DFT results

When Tl2PbCl6 (P21/c) is calculated with DFT-HSE06, the calculated VBM–CBM gap is 1.96 eV.
When FeBe3 (I4/mmm) (double counting: fixed, kelvin: 600) is calculated with PBEsol+DMFT at 600 K with a fixed double counting, the magnetic-ion share of the DMFT DOS at the gap edge where that share is smaller (0 if gapless or if a wide band sets the gap) is 0.0 %.